Computed values

With MACE-MPA-0 (machine-learned potential), we obtain for MgHf2Ir3 (P4/mmm) (remark: doubtful: it relaxed to a cell whose proportions differ from the given one's by over 8%) a G_VRH of 36.27 GPa, a VRH Young's modulus of 101.7 GPa, a stiffness matrix element C11 of 190.5 GPa, a stiffness matrix element C12 of 184.2 GPa, a stiffness matrix element C13 of 135.4 GPa and a stiffness matrix element C33 of 253.6 GPa.
Calculations on Ga2In2N5Sc (Cm) with r2SCAN meta-GGA yield a G_VRH of 65.15 GPa, a VRH Young's modulus of 172.0 GPa, a Voigt-Reuss-Hill Poisson ratio ν_VRH of 0.320, a longitudinal acoustic velocity (polycrystalline average) of 6.446 km s⁻¹, a v_t (polycrystal) of 3.315 km s⁻¹ and a θ_D from the mean sound velocity of 463.5 K.
With PET-OMAD-S (machine-learned potential), we obtain for C2Ti2V (C2/m) a G_VRH of 108.0 GPa, a VRH Young's modulus of 272.8 GPa, a Voigt-Reuss-Hill Poisson ratio ν_VRH of 0.263, a longitudinal acoustic velocity (polycrystalline average) of 8.164 km s⁻¹, a v_t (polycrystal) of 4.628 km s⁻¹ and a θ_D from the mean sound velocity of 683.8 K.
With PET-OMAD-S (machine-learned potential), we obtain for Al2As4GaIn3N2 (Cm) a G_VRH of 24.63 GPa, a VRH Young's modulus of 66.07 GPa, a highest phonon frequency at q = 0 for the cell used in the calculation of 537.2 1/cm, a Voigt-Reuss-Hill Poisson ratio ν_VRH of 0.341, an empirical Vickers hardness estimate of 3.720 GPa and a longitudinal acoustic velocity (polycrystalline average) of 4.362 km s⁻¹.
Calculations on Ga2PdSc4Zn (R-3m) with SevenNet-0 (machine-learned potential) yield a G_VRH of 13.91 GPa, a VRH Young's modulus of 39.44 GPa, a stiffness matrix element C11 of 99.54 GPa, a stiffness matrix element C12 of 69.51 GPa, a stiffness matrix element C13 of 66.83 GPa and a stiffness matrix element C33 of 113.6 GPa.
With vdW-DF2, we obtain for H2Ra2Te (I4/mmm) a G_VRH of 14.43 GPa, a VRH Young's modulus of 36.80 GPa, a stiffness matrix element C11 of 58.76 GPa, a stiffness matrix element C12 of 11.17 GPa, a stiffness matrix element C13 of 16.54 GPa and a stiffness matrix element C33 of 41.49 GPa.
With PET-OMAD-S (machine-learned potential), we obtain for Al2HfSc4 (R-3m) a G_VRH of 36.09 GPa, a VRH Young's modulus of 92.95 GPa, a stiffness matrix element C11 of 137.2 GPa, a stiffness matrix element C12 of 47.94 GPa, a stiffness matrix element C13 of 29.60 GPa and a stiffness matrix element C33 of 168.6 GPa.
Calculations on Hg7Se2Te5 (Cm) with PET-OMAD-S (machine-learned potential) yield a G_VRH of 12.10 GPa, a VRH Young's modulus of 33.14 GPa and a Voigt-Reuss-Hill Poisson ratio ν_VRH of 0.369.
Calculations on AsKLi2 (Pmmn) with r2SCAN meta-GGA yield a G_VRH of 14.08 GPa, a VRH Young's modulus of 34.73 GPa, a Voigt-Reuss-Hill Poisson ratio ν_VRH of 0.233, a longitudinal acoustic velocity (polycrystalline average) of 4.217 km s⁻¹, a v_t (polycrystal) of 2.487 km s⁻¹ and a θ_D from the mean sound velocity of 287.2 K.
With MACE-MPA-0 (machine-learned potential), we obtain for Pt3SnTe8 (P-3m1) a G_VRH of 25.03 GPa, a VRH Young's modulus of 64.83 GPa, a stiffness matrix element C11 of 122.1 GPa, a stiffness matrix element C12 of 44.47 GPa, a stiffness matrix element C13 of 39.85 GPa and a stiffness matrix element C33 of 46.41 GPa.
With MACE-MPA-0 (machine-learned potential), we obtain for RuPtO4 (P21/c) a G_VRH of 59.83 GPa, a VRH Young's modulus of 163.0 GPa, a Voigt-Reuss-Hill Poisson ratio ν_VRH of 0.362, a longitudinal acoustic velocity (polycrystalline average) of 5.564 km s⁻¹, a v_t (polycrystal) of 2.587 km s⁻¹ and a θ_D from the mean sound velocity of 388.3 K.
With DFT (PBEsol), we obtain for CaCl6CsMn (C2) a G_VRH of 4.97 GPa, a VRH Young's modulus of 13.36 GPa, a largest single-site spin moment (m_max) of 3.561 μB, a Voigt-Reuss-Hill Poisson ratio ν_VRH of 0.343, a longitudinal acoustic velocity (polycrystalline average) of 2.874 km s⁻¹ and a v_t (polycrystal) of 1.405 km s⁻¹.
Calculations on AsAuCa (P63mc) with r2SCAN meta-GGA (remark: doubtful) yield a G_VRH of 33.69 GPa, a VRH Young's modulus of 86.93 GPa, a stiffness matrix element C11 of 163.4 GPa, a stiffness matrix element C12 of 84.18 GPa, a stiffness matrix element C13 of 25.87 GPa and a stiffness matrix element C33 of 83.71 GPa.
Calculations on Br6Cs2I3Rb (C2/m) with PET-OMat-S (machine-learned potential) yield a G_VRH of 3.10 GPa, a VRH Young's modulus of 8.10 GPa, a highest phonon frequency at q = 0 for the cell used in the calculation of 169.2 1/cm, an energy of mixing ΔE_mix (reference states: CsIBr2 and RbIBr2, both in space group R-3m) of 0.451 meV atom⁻¹, a Voigt-Reuss-Hill Poisson ratio ν_VRH of 0.307 and a longitudinal acoustic velocity (polycrystalline average) of 1.693 km s⁻¹.
Calculations on CdHgMgS4Zn (I-4) with r2SCAN meta-GGA yield a G_VRH of 21.10 GPa, a VRH Young's modulus of 57.04 GPa, a highest phonon frequency at q = 0 for the cell used in the calculation of 351.9 1/cm, a Voigt-Reuss-Hill Poisson ratio ν_VRH of 0.352, a longitudinal acoustic velocity (polycrystalline average) of 4.409 km s⁻¹ and a v_t (polycrystal) of 2.109 km s⁻¹.
With MACE-MPA-0 (machine-learned potential), we obtain for BrClO6Tl2 (R3m) (remark: doubtful: it relaxed to a cell whose proportions differ from the given one's by over 8%) a G_VRH of 7.16 GPa, a VRH Young's modulus of 18.93 GPa, a stiffness matrix element C11 of 41.30 GPa, a stiffness matrix element C12 of 21.05 GPa, a stiffness matrix element C13 of 13.37 GPa and a stiffness matrix element C33 of 14.07 GPa.
With MACE-MPA-0 (machine-learned potential), we obtain for MnScSi (P4/nmm) a G_VRH of 59.23 GPa, a VRH Young's modulus of 148.3 GPa, a stiffness matrix element C11 of 144.0 GPa, a stiffness matrix element C12 of 86.02 GPa, a stiffness matrix element C13 of 66.68 GPa and a stiffness matrix element C33 of 169.3 GPa.
With PET-OMat-S (machine-learned potential), we obtain for Ge4NiRu (I4/mcm) a G_VRH of 45.33 GPa, a VRH Young's modulus of 121.1 GPa, a stiffness matrix element C11 of 221.5 GPa, a stiffness matrix element C12 of 53.91 GPa, a stiffness matrix element C13 of 77.24 GPa and a stiffness matrix element C33 of 248.8 GPa.
With PET-OMat-S (machine-learned potential), we obtain for Cu2Ga3NiSc2Zr (Amm2) (remark: doubtful: it relaxed to a cell whose proportions differ from the given one's by over 8%) a G_VRH of 47.22 GPa, a VRH Young's modulus of 123.3 GPa, a highest phonon frequency at q = 0 for the cell used in the calculation of 238.0 1/cm, a Voigt-Reuss-Hill Poisson ratio ν_VRH of 0.306, a longitudinal acoustic velocity (polycrystalline average) of 5.079 km s⁻¹ and a v_t (polycrystal) of 2.686 km s⁻¹.
With PET-OMat-S (machine-learned potential), we obtain for AlMgY4Zn2 (R-3m) a G_VRH of 29.04 GPa, a VRH Young's modulus of 73.29 GPa, a stiffness matrix element C11 of 102.1 GPa, a stiffness matrix element C12 of 32.18 GPa, a stiffness matrix element C13 of 20.34 GPa and a stiffness matrix element C33 of 112.2 GPa.
Calculations on CuNi7Pt (Fmm2) with EAM (force field) yield a G_VRH of 79.48 GPa, a VRH Young's modulus of 209.2 GPa, a highest phonon frequency at q = 0 for the cell used in the calculation of 284.7 1/cm, an energy of mixing ΔE_mix (reference states: Ni8Cu and Pt8Cu, both in space group I4/mmm) of -51.58 meV atom⁻¹, a Voigt-Reuss-Hill Poisson ratio ν_VRH of 0.316 and a longitudinal acoustic velocity (polycrystalline average) of 5.165 km s⁻¹.
With EAM (force field), we obtain for Mo2NiTi3 (P4/mmm) a G_VRH of 68.51 GPa, a VRH Young's modulus of 178.6 GPa, a stiffness matrix element C11 of 224.4 GPa, a stiffness matrix element C12 of 120.2 GPa, a stiffness matrix element C13 of 121.6 GPa and a stiffness matrix element C33 of 190.1 GPa.
Calculations on Co2Ni2Ta3Zr5 (Cm) with MACE-MPA-0 (machine-learned potential) yield a G_VRH of 43.40 GPa, a VRH Young's modulus of 118.9 GPa, a highest phonon frequency at q = 0 for the cell used in the calculation of 204.9 1/cm, an energy of mixing ΔE_mix (reference states: Ta4CoNi and Zr4CoNi, both in space group Cmme) of 37.61 meV atom⁻¹, a Voigt-Reuss-Hill Poisson ratio ν_VRH of 0.370 and a longitudinal acoustic velocity (polycrystalline average) of 4.613 km s⁻¹.
Calculations on IrNiScTi (F-43m) with MACE-MPA-0 (machine-learned potential) yield a G_VRH of 34.46 GPa, a VRH Young's modulus of 96.62 GPa, a stiffness matrix element C11 of 189.6 GPa, a stiffness matrix element C12 of 152.0 GPa, a stiffness matrix element C44 of 51.65 GPa and a Voigt-Reuss-Hill Poisson ratio ν_VRH of 0.402.